Computed values

Task: estimate the ωB97M-V//ωB97X-D3(BJ) result for the gas-phase reaction H2O + SiH(NH2)3 → H2 + Si(OH)(NH2)3 (second reactant: a molecular model of a hydride on nitride; surface modeled: silicon nitride) (remark: not checked against measurements).
Answer: singlet TS enthalpy relative to isolated reactants (T = 298 K) 115.7 kJ/mol

Task: estimate the CCSD(T)//PBE0-D3(BJ) result for the gas-phase reaction TaF4(NHMe) → TaHF4 + HN=CH2 (remark: not checked against measurements; the saddle lies below the separated products).
Answer: ΔH‡_298K for a single step 198.7 kJ/mol

Q: What does PBE0-D3(BJ)//ωB97X-D3(BJ) give for the gas-phase reaction Al(CH3CH(CH3)O)(CH3)2 + SiF(OH)(OSiH3)2 → Al(OSiF(OSiH3)2)(CH3CH(CH3)O)(CH3) + CH4 (second reactant: a molecular model of a silanol beside a fluoride; surface modeled: silica) (remark: not checked against measurements)?
A: The singlet TS enthalpy relative to isolated reactants (T = 298 K) is -46.6 kJ/mol.

Q: What does r2SCAN-D4//PBE0-D3(BJ) give for the gas-phase reaction Ti(OEt)4 → Ti(OH)(OEt)3 + C2H4 (remark: not checked against measurements)?
A: The ΔH‡_298K for a single step is 244.3 kJ/mol.

Q: What does CCSD(T)//PBE0-D3(BJ) give for the gas-phase reaction AlMeCl2 + H2O → AlCl2(OH) + CH4 (remark: not checked against measurements; the reactants first form a complex; the barrier from the reactants' complex may be much higher)?
A: The ΔH^‡ at 298 K for one step, referenced to isolated reactants is -6.2 kJ/mol.

Task: estimate the ωB97M-V//ωB97X-D3(BJ) result for the bimolecular oxidative-addition reaction between MoCl4(g) and NH3(g) producing MoH(NH2)Cl4(g) (remark: this method missed its lab check on activation energies).
Answer: singlet TS enthalpy relative to isolated reactants (T = 298 K) 177.7 kJ/mol

Q: What does r2SCAN-D4//ωB97X-D3(BJ) give for the gas-phase silylation MoO2Cl2 + SiHCl3 → MoO2(SiCl3)Cl + HCl (remark: not checked against measurements)?
A: The singlet TS enthalpy relative to isolated reactants (T = 298 K) is 163.9 kJ/mol.

Q: What does r2SCAN-D4//ωB97X-D3(BJ) give for the gas-phase ligand exchange HfI4 + SiH2Cl2 → HfClI3 + SiH2ClI (remark: not checked against measurements)?
A: The singlet TS enthalpy relative to isolated reactants (T = 298 K) is 80.4 kJ/mol.

Q: What does ωB97M-V//PBE0-D3(BJ) give for the gas-phase reaction Y(NEt2)3 → YH(NEt2)2 + EtN=CHMe (remark: not checked against measurements; the saddle lies below the separated products)?
A: The ΔH‡_298K for a single step is 90.4 kJ/mol, the Δ‡G (one step, 298 K, 1 bar) is 89 kJ/mol, the Δ‡G (one step, 500 K, 1 bar) is 87 kJ/mol and the Δ‡G (one step, 700 K, 1 bar) is 86 kJ/mol.

Task: estimate the CCSD(T)//PBE0-D3(BJ) result for the gas-phase reaction Al(OtBu)3 + H2O → Al(OH)(OtBu)2 + tBuOH (remark: not checked against measurements; the saddle lies below the separated products; the reactants first form a complex; the barrier from the reactants' complex may be much higher).
Answer: ΔH^‡ at 298 K for one step, referenced to isolated reactants -59.5 kJ/mol

Q: What does ωB97M-V//PBE0-D3(BJ) give for the gas-phase reaction SnBr4 + NH3 → SnBr3(NH2) + HBr (remark: not checked against measurements; the saddle lies below the separated products; the barrier from the reactants' complex may be much higher)?
A: The ΔH^‡ at 298 K for one step, referenced to isolated reactants is 73.7 kJ/mol, the Gibbs free energy of activation at 298 K and 1 bar (one step, relative to separated reactants) is 112 kJ/mol, the Gibbs free energy of activation at 500 K and 1 bar (one step, relative to separated reactants) is 140 kJ/mol and the Gibbs free energy of activation at 700 K and 1 bar (one step, relative to separated reactants) is 167 kJ/mol.

Task: estimate the CCSD(T)//PBE0-D3(BJ) result for the gas-phase reaction Al(CH3CH(CH3)O)(CH3)2 → Al(CH3)3 + CH3CHO (remark: the same calculation in ωB97M-V missed its lab check on main-group barriers; the saddle lies below the separated products).
Answer: activation enthalpy ΔH‡ at 298 K, one step 169.0 kJ/mol

Task: estimate the r2SCAN+rVV10//PBE0-D3(BJ) result for the gas-phase reaction Ti(N(CH3)2)4 → Ti(CH3NCH2)(N(CH3)2)2 + HN(CH3)2 (remark: the same calculation in ωB97M-V missed its lab check on main-group barriers; the saddle lies below the separated products).
Answer: activation enthalpy ΔH‡ at 298 K, one step 136.8 kJ/mol

Task: estimate the ωB97M(2)//PBE0-D3(BJ) result for the gas-phase reaction SiH3(NsBu2) + NH3 → SiH2(NH2)(NsBu2) + H2 (remark: not checked against measurements; the barrier from the reactants' complex may be much higher).
Answer: ΔH^‡ at 298 K for one step, referenced to isolated reactants 157.7 kJ/mol

Q: What does PW6B95-D3(BJ)//ωB97X-D3(BJ) give for Ti(CH3)Cl3 + Si2H6 → Ti(SiH3)Cl3 + SiH3CH3 (silylation, gas phase) (remark: not checked against measurements; a lower saddle may exist)?
A: The singlet TS enthalpy relative to isolated reactants (T = 298 K) is 124.0 kJ/mol.

Task: estimate the CCSD(T)//ωB97X-D3(BJ) result for the gas-phase reaction CH3C(O)OH + Si(NH2)4 → NH3 + Si(NH2)3(OC(O)(CH3)) (second reactant: a molecular model of an amino group; surface modeled: silicon nitride) (remark: not checked against measurements).
Answer: singlet TS enthalpy relative to isolated reactants (T = 298 K) -12.4 kJ/mol

Q: What does PW6B95-D3(BJ)//ωB97X-D3(BJ) give for the gas-phase protolysis Mo(CH2CHCH2)Cp(CO)2 + HCOOH → Mo(HCOO)Cp(CO)2 + CH3CHCH2 (remark: the same calculation in ωB97M-V missed its lab check on activation energies; a lower saddle may exist)?
A: The singlet TS enthalpy relative to isolated reactants (T = 298 K) is 116.8 kJ/mol.

Task: estimate the ωB97M-V//ωB97X-D3(BJ) result for the gas-phase reaction MoOF4 + cyclo[OSiH2OSiH2] → MoO(OSiH2OSiH2F)F3 (second reactant: a molecular model of a siloxane ring of two Si; surface modeled: silica) (remark: not checked against measurements).
Answer: singlet TS enthalpy relative to isolated reactants (T = 298 K) -32.4 kJ/mol

Task: estimate the PBE0-D3(BJ) result for the gas-phase reaction La(OiPr)3 → La(OH)(OiPr)2 + propene (remark: not checked against measurements).
Answer: ΔH‡_298K for a single step 268.4 kJ/mol and ΔS^‡ for one step at 298 K, 1 bar -3 J/(mol K)

Task: estimate the r2SCAN-D4//PBE0-D3(BJ) result for the gas-phase reaction BCl2(OEt) → BCl2(OH) + C2H4 (remark: not checked against measurements).
Answer: ΔH‡_298K for a single step 230.6 kJ/mol

Q: What does ωB97M(2)//PBE0-D3(BJ) give for the gas-phase reaction In(nPr)3 → InH(nPr)2 + propene (remark: not checked against measurements)?
A: The ΔH‡_298K for a single step is 142.1 kJ/mol.

Q: What does PW6B95-D3(BJ)//ωB97X-D3(BJ) give for the gas-phase insertion reaction of SiCl2 with SiH2Cl2 giving SiH2ClSiCl3 (remark: the same calculation in ωB97M-V missed its lab check on activation energies)?
A: The singlet TS enthalpy relative to isolated reactants (T = 298 K) is 30.5 kJ/mol.

Task: estimate the PW6B95-D3(BJ)//ωB97X-D3(BJ) result for the gas-phase formation of SiH2ICH3 and Al(CH3)2I from SiH2I2 and Al(CH3)3 via ligand exchange (remark: not checked against measurements).
Answer: singlet TS enthalpy relative to isolated reactants (T = 298 K) 54.9 kJ/mol

Task: estimate the optB88-vdW//PBE0-D3(BJ) result for the gas-phase reaction SiH2I2 → SiI2 + H2 (remark: the same calculation in ωB97M-V missed its lab check on main-group barriers).
Answer: activation enthalpy ΔH‡ at 298 K, one step 236.4 kJ/mol

Task: estimate the PBE0-D3(BJ) result for the gas-phase reaction As(NEt2)3 + NH3 → As(NH2)(NEt2)2 + HNEt2 (remark: not checked against measurements; the barrier from the reactants' complex may be much higher).
Answer: ΔH^‡ at 298 K for one step, referenced to isolated reactants 122.3 kJ/mol and activation entropy at 298 K and 1 bar for a single step, relative to separated reactants -172 J/(mol K)

Q: What does r2SCAN-D4//ωB97X-D3(BJ) give for the gas-phase oxidative addition CuCl + SiH2Cl2 → Cu(SiH2Cl)Cl2 (remark: the same calculation in ωB97M-V missed its lab check on activation energies)?
A: The activation enthalpy at 298 K relative to the separated reactants on the triplet surface is 177.1 kJ/mol.

Q: What does r2SCAN-D4//PBE0-D3(BJ) give for the gas-phase reaction WCl5 + H2 → WHCl4 + HCl (remark: not checked against measurements; spin-orbit coupling is treated only roughly)?
A: The ΔH^‡ at 298 K for one step, referenced to isolated reactants is 102.6 kJ/mol.

Task: estimate the CCSD(T)//ωB97X-D3(BJ) result for the gas-phase proton-transfer reaction SiH(CH3)3 + CH3OH → SiH(CH3)2(OCH3) + CH4 (remark: the same calculation in ωB97M-V missed its lab check on activation energies).
Answer: singlet TS enthalpy relative to isolated reactants (T = 298 K) 176.4 kJ/mol

Q: What does ωB97M-V//ωB97X-D3(BJ) give for the gas-phase formation of CoH(CO)3 and AlH2(CH2CHCH2) from Co(CH2CHCH2)(CO)3 and AlH3 via ligand exchange (remark: not checked against measurements; the saddle lies below the separated products)?
A: The singlet TS enthalpy relative to isolated reactants (T = 298 K) is 39.9 kJ/mol.

Q: What does CCSD(T)//ωB97X-D3(BJ) give for the formation of WOF3 and HF from WOF4 and a free H atom via gas-phase abstraction (remark: the same calculation in ωB97M-V missed its lab check on activation energies; a large T1 diagnostic; strong spin-orbit coupling is left out; its basis overbinds saddles with such heavy atoms, so the barrier is probably too low)?
A: The activation enthalpy ΔH‡ at 298 K for the doublet pathway from isolated reactants is 95.5 kJ/mol.

Task: estimate the CCSD(T)//ωB97X-D3(BJ) result for the gas-phase proton-transfer reaction HfF4 + HCl → HfClF3 + HF (remark: the same calculation in ωB97M-V missed its lab check on activation energies; the saddle lies below the separated products; its basis overbinds saddles with such heavy atoms, so the barrier is probably too low).
Answer: singlet TS enthalpy relative to isolated reactants (T = 298 K) 10.6 kJ/mol

Task: estimate the r2SCAN-D4//PBE0-D3(BJ) result for the gas-phase reaction Si(NMe2)3(O2CH) → SiH(NMe2)3 + CO2 (remark: not checked against measurements).
Answer: ΔH‡_298K for a single step 202.9 kJ/mol